Computed values

Crystal	System	Theory	Remark	Mo 3d5/2 binding energy (referenced to the Fermi level, calibrated to one measured line) [eV]	Mo 3d5/2 chemical shift referenced to the substrate's own Mo 3d5/2 line [eV]	Initial-state part of BE(Mo 3d5/2) − BE(substrate Mo 3d5/2) [eV]	Mo 3d5/2 final-state shift vs. the substrate line [eV]
half-monolayer (2×1) phase of O in triply coordinated sites on Mo(110)	surface Mo atom (bonded to 2 O and 10 Mo, and to O of the adsorbate; 1.1 Å below the adsorbate-free surface's top heavy atom) beside reacted MeSO3H (split into CH3O3S (on Mo) and H (on O)), coverage = 0.89/nm2	r²SCAN ΔSCF on r²SCAN+rVV10 geometries	its lab check passed, but had no case like this; other products may be lower	228.40	0.50	0.58	-0.08